Computed values

Compound & Symmetry & Case & Functional & Remark & Energy of substitution [eV] \\
\hline
Ca3MgO4 & Pmmm & Au substituting for Mg, 1 in 4 & LDA & doubtful: it includes the strain energy of another functional's geometry & 5.90 \\
HgTeO3 & P-1 & gallium at the mercury position (5-fold site), 1 in 8 & SOGGA & doubtful: it includes the strain energy of another functional's geometry & -2.11 \\
NaIrPb2O6 & R3 & indium at the lead position (site 1 of 2), 1 in 6 & r2SCAN & - & -1.14 \\
RuNbO4 & P-421m & F substituting for O (next to 1 Nb and 2 Ru), 1 in 16 & HSE06 & doubtful: the cell isn't fully relaxed & -0.69 \\
Hf2ZrTaS8 & Cm & arsenic at the sulfur position (site 6 of 8), 1 in 16 & rVV10 & - & 1.91 \\
Nb2V3Al & R-3m & Mo substituting for V, 1 in 12 & PET-OMAD-S (machine-learned potential) & - & -0.14 \\
AgCu8In3 & P3m1 & tin at the indium position (next to 3 Ag, 12 Cu and 1 In), 1 in 9 & vdW-DF2 & doubtful: it includes the strain energy of another functional's geometry & 0.25 \\
SrCu3 & R-3m & Ag substituting for Cu (site 1 of 2), 1 in 24 & r2SCAN & - & 0.09 \\
Ga4NAs2Sb & I-42m & germanium at the nitrogen position, 1 in 4 & r2SCAN & - & 1.16 \\
TaMoS2Se2 & P3m1 & antimony at the selenium position (site 1 of 4), 1 in 12 & r²SCAN+D3(BJ) & - & 2.06 \\
TaW2Mo2 & R-3m & hafnium at the tungsten position, 1 in 14 & PET-OMAD-S (machine-learned potential) & - & 0.21 \\
HfCr3 & C2/m & titanium at the hafnium position (16-fold site), 1 in 9 & r²SCAN+SOC & doubtful: it includes the strain energy of another functional's geometry & 0.04 \\
AgCu2 & Fd-3m & indium at the silver position, 1 in 8 & LDA & doubtful: it includes the strain energy of another functional's geometry & -0.31 \\
1T-TiTe2 & - & aluminum at the titanium position, 1 in 9 & OFR2 & doubtful: it includes the strain energy of another functional's geometry & 1.67 \\
BaHgSnS4 & Ama2 & Cs substituting for Ba, 1 in 4 & r²SCAN+SOC & - & 3.93 \\
TiTaNiAu & P4mm & copper at the nickel position, 1 in 8 & r2SCAN & - & 0.50 \\